Simulation summary

MgTaCo2 [P4/mmm], +0.8% biaxial strain in the (001) plane
functional: r2SCAN+rVV10
DOS near E$_{F}$ (about ±0.2 eV): 0.470 states/eV per atom
mean magnitude of the group velocity on the Fermi surface: 3.928 10⁵ m/s
DOS spin polarization near E$_{F}$: 39.65 %
highest spin moment of any atom: 1.003 Bohr magnetons
strain energy: 1.807 meV per atom
mean in-plane normal stress in the tension-positive convention: 2.581 GPa

Hf$_{3}$MgN [Pm-3m, cubic]
functional: r2SCAN
DOS near E$_{F}$ (about ±0.2 eV): 0.520 states/eV per atom
modulus of rigidity (Hill average): 69.99 GPa
Hill-averaged Young's modulus: 181.4 GPa
elastic tensor component C$_{11}$: 236.6 GPa
elastic tensor component C$_{12}$: 104.1 GPa
elastic tensor component C$_{44}$: 72.61 GPa